Computed values

monoclinic NiInZrTe3 [P21/m] | r²SCAN+rVV10 | resistivity times mean free path along worst axis 104 ×10⁻¹⁶ Ω m²
monoclinic C12H19NO4 [P21] | r²SCAN+rVV10 | elastic constant (C11) 18.2 GPa | elastic constant (C12) 13.6 GPa | elastic constant (C13) 14.2 GPa | elastic constant (C22) 22.3 GPa | elastic constant (C23) 14.7 GPa | elastic constant (C33) 28.1 GPa